Calculated properties

At the r2SCAN+rVV10 level, an N atom (in C8H22MoN4; bonded to 2 C and Mo, and to W of the surface; N-C 1.45 to 1.47 Å, N-Mo 2.20 Å, N-surface W 2.12 Å) of reacted Mo(NMe2)4 (split into C8H22MoN4 (on W) and 2 × H (on W)) on bare W(110) (coverage 0.88 per nm²) (remark: other products may be lower) shows a height along the surface normal, measured from the adsorbate-free slab's topmost heavy atom of 2.2 angstrom. At the r2SCAN+rVV10 level, an O atom (in C5MoO5; bonded to C, and to Mo of the surface; O-C 1.25 Å, O-surface Mo 2.17 Å) of reacted Mo(CO)6 (split into C5MoO5 (on Mo and O) and CO (on Mo)) on Mo(110) with half a monolayer of O adsorbed at three-fold hollows in a (2×1) pattern (adsorbed at a surface density of 0.89 × 10¹⁴ per cm²) (remark: other products may be lower) shows a height along the surface normal, measured from the adsorbate-free slab's topmost heavy atom of 0.9 angstrom. At the r2SCAN+rVV10 level, a Cl atom (in Cl4Ta; bonded to Ta, and to Ir of the surface; Cl-Ta 2.56 Å, Cl-surface Ir 2.40 Å; one of 2 alike) of reacted TaCl5 (split into Cl4Ta (on Ir and O) and Cl (on Ir)) on O-covered Ir(111) (0.25 ML, fcc sites, 2×2) (adsorbed at a surface density of 0.98 × 10¹⁴ per cm²) (remark: other products may be lower) shows a height along the surface normal, measured from the adsorbate-free slab's topmost heavy atom of 1.2 angstrom. According to r2SCAN+rVV10, a Cl atom (bonded to Si; Cl-Si 2.18 Å; one of 2 alike) of intact adsorbed SiCl4 on amorphous Al₂O₃ surface with OH at an areal density of 7.2 nm⁻² (adsorbed at a surface density of 0.90 × 10¹⁴ per cm²) (remark: one small patch, and a learned potential made the glass; the surface is metastable, as it has a lower form; a bond of the surface opens) has a height along the surface normal, measured from the adsorbate-free slab's topmost heavy atom of 2.6 angstrom.